First-principles data

[HSE06-D3(BJ)//r2SCAN+rVV10 with a ωB97M-V cluster correction] β-Si3N4(0001) terminated with 6.0 NH2 and 6.0 NH groups per nm², reaction N-H* + W(NtBu)2(NMe2)2 → N-W(NtBu)(NHtBu)(NMe2)2* (addition across a double bond), slab area 1.50 nm² per cell (remark: not checked against measurements): reactant adsorption energy (negative if bound) = -0.90 eV, final-state energy referenced to the separated reactants = -0.07 eV